First-principles data

TaV2Fe3 intermetallic in P4/mmm, #123, neutral vanadium-site vacancy, 24-atom cell, from the pure elements by r²SCAN-L (remark: doubtful: it includes the strain energy of another functional's geometry) => energy of formation 2.7 eV
In6N5As in P31m, #157, neutral As on the In site (site 3 of 3), 36-atom cell, from the pure elements by PET-OMAD-S (machine-learned potential) => energy of formation 1.6 eV
hafnium zirconium antimonide (Hf2Zr3Sb3) in P63/mcm, #193, neutral interstitial Sb, 32-atom cell, from the pure elements by HSE06 hybrid DFT (remark: doubtful: it includes the strain energy of another functional's geometry) => energy of formation -1.6 eV
V3W intermetallic in Fm-3m, #225, neutral vanadium on the W site, 32-atom cell, W-rich by PET-OMat-S (machine-learned potential) => energy of formation 0.3 eV
D019 WIr3 in P63/mmc, neutral N interstitial, 24-atom cell, Ir-rich by r2SCAN meta-GGA => energy of formation 3.3 eV
Ni4CaAsP2 in P4/mmm, #123, neutral P-site vacancy, 32-atom cell, from the pure elements by r2SCAN meta-GGA => energy of formation 2.7 eV
Mg3ZnO4 in C2/m, neutral Mg vacancy (site 3 of 3), 32-atom cell, from the pure elements by DFT (PBEsol) (remark: doubtful) => energy of formation 8.0 eV
CaPd4Al6 in P-6m2, neutral Pd interstitial, 33-atom cell, from the pure elements by DFT (PBEsol) => energy of formation 0.3 eV
Sc3Cu4Sn2 intermetallic in P31m, #157, neutral Cu-site vacancy (6-fold site), 27-atom cell, from the pure elements by r²SCAN+SOC (remark: doubtful: it includes the strain energy of another functional's geometry) => energy of formation 1.5 eV
Nb2RhCo2 intermetallic in P4/mbm, #127, neutral Nb on the Rh site, 30-atom cell, from the pure elements by PET-OMat-S (machine-learned potential) => energy of formation 0.9 eV
MgPt2In in I4/mmm, neutral Mg vacancy, 32-atom cell, from the pure elements by HSE06 hybrid DFT (remark: doubtful: it includes the strain energy of another functional's geometry) => energy of formation 1.9 eV
In5Sn2Bi4 intermetallic in P2/m, #10, neutral Bi on the Sn site, 33-atom cell, from the pure elements by DFT (PBEsol) => energy of formation 0.0 eV
SrAuZnGa2 intermetallic in I-4m2, #119, neutral H interstitial, 25-atom cell, from the pure elements by BEEF-vdW (remark: doubtful: it includes the strain energy of another functional's geometry) => energy of formation 0.4 eV
nickel silicide (Ni2Si) in Pmmn, #59, neutral Ni-site vacancy (12-fold site), 36-atom cell, Si-rich by DFT (PBEsol) => energy of formation 0.3 eV
calcium magnesium titanium oxide (CaMgTi2O6) in R3, #146, neutral Ca-site vacancy, 40-atom cell, from the pure elements by SevenNet-0 (machine-learned potential) => energy of formation 8.0 eV
calcium tin bismuth oxide (Ca2SnBiO6) in R3, #146, neutral Ca-site vacancy (site 1 of 2), 30-atom cell, from the pure elements by r²SCAN+SOC => energy of formation 7.1 eV
magnesium gallium aluminum oxide (Mg2Ga3AlO8) in R3m, #160, neutral Mg on the Ga site, 28-atom cell, from the pure elements by DFT-LDA (remark: doubtful: it includes the strain energy of another functional's geometry) => energy of formation 0.9 eV
RuCo3Si8 in Fmmm, neutral Si-on-Co antisite (site 2 of 2), 24-atom cell, from the pure elements by BEEF-vdW (remark: doubtful: it includes the strain energy of another functional's geometry) => energy of formation 2.0 eV
Zr4SnS8 in R-3m, neutral Zr interstitial, 26-atom cell, from the pure elements by r²SCAN+SOC (remark: doubtful: it includes the strain energy of another functional's geometry) => energy of formation -0.8 eV
Hf5IrGa2 intermetallic in Fmmm, #69, neutral Hf-site vacancy (6-fold site), 32-atom cell, from the pure elements by DFT (PBEsol) => energy of formation 2.8 eV
Ir2AuZn3 intermetallic in Cmmm, #65, neutral Au on the Ir site, 24-atom cell, from the pure elements by r2SCAN meta-GGA => energy of formation 0.3 eV
Ge7S2SeTe4 in Cm, neutral S vacancy (site 1 of 2), 42-atom cell, from the pure elements by BEEF-vdW (remark: doubtful: it includes the strain energy of another functional's geometry) => energy of formation 1.7 eV
Hf6SiBi2 in P31m, neutral Bi vacancy, 27-atom cell, from the pure elements by DFT (PBEsol) => energy of formation 3.1 eV
Sc2CoGa intermetallic in Fm-3m, #225, neutral Co-site vacancy, 32-atom cell, from the pure elements by DFT (PBEsol) (remark: not the ground state) => energy of formation 0.8 eV
titanium palladium telluride (TiPd9Te2) in P4/mmm, #123, neutral Ti on the Te site, 24-atom cell, from the pure elements by r²SCAN+rVV10+SOC (remark: doubtful: it includes the strain energy of another functional's geometry) => energy of formation -1.5 eV
Nb15In intermetallic in Pm-3m, #221, neutral Nb-site vacancy (site 2 of 4), 32-atom cell, Nb-rich by r2SCAN meta-GGA => energy of formation 2.6 eV
MgSc2In intermetallic in Cmcm, #63, neutral Mg-site vacancy, 32-atom cell, from the pure elements by PET-OMat-S (machine-learned potential) => energy of formation 1.3 eV
Au3Cu5Sn8 intermetallic in P3m1, #156, neutral Au-site vacancy (site 1 of 3), 48-atom cell, from the pure elements by r2SCAN meta-GGA => energy of formation 1.0 eV
Ga3BN3P in P3m1, #156, neutral B on the P site, 32-atom cell, from the pure elements by r²SCAN+D4 (remark: doubtful) => energy of formation 3.2 eV
Co2NiCuAl4 intermetallic in Amm2, #38, neutral Cu-site vacancy, 32-atom cell, from the pure elements by SevenNet-l3i5 (machine-learned potential) => energy of formation 0.0 eV
Ga8As3Sb5 in Amm2, neutral Ga-on-As antisite (site 2 of 2), 32-atom cell, from the pure elements by DFT-LDA (remark: doubtful: it includes the strain energy of another functional's geometry) => energy of formation 1.3 eV
AlBN2 in R3m, #160, neutral B on the Al site, 52-atom cell, from the pure elements by r²SCAN+D4 => energy of formation 0.3 eV